Computed values

silicon carbide (SiC) [P63mc], struck Si lattice atom, 4H stacking, struck atom on one of the non-equivalent sites with 4 C first neighbours, 0 K cell of 192 atoms, knock-on direction [0.83 -1 0.17 -0.06], tilted 51° from the vector to a bonded neighbour, C atom 3.6 Å ahead along the recoil line and 0.6 Å off it, individual trajectory with 51.4 eV initial kinetic energy / r²SCAN molecular dynamics / number of carbon vacancies remaining: 1 / number of silicon vacancies remaining: 0.00 / residual misplaced atom count (interstitial, shifted or anti-site): 2 / like-atom replacement count: 2 / final PKA distance d_final from its starting site: 3.2 Å